Q: What does r²SCAN give for Co at the Σ5 (210)[001] symmetric tilt grain boundary in fcc Cu (substituting for Cu 1.7 Å from the boundary plane, one solute atom per 0.86 nm²) (remark: this method missed its lab check)?
A: The solute binding energy relative to a substitutional site in bulk Cu, negative if bound is -0.01 eV.